Computed values

At the r²SCAN level, KCO in I4/mmm shows a magnetization M of 0.00 μB per atom. At the r2SCAN+rVV10 level, B2TeO6 in P-1 shows a magnetization M of 0.00 μB per atom. According to r2SCAN+rVV10, CaICl3 in Cm has a magnetization M of 0.00 μB per atom. At the r2SCAN+rVV10 level, NeIn in P-3m1 shows a magnetization M of 0.00 μB per atom.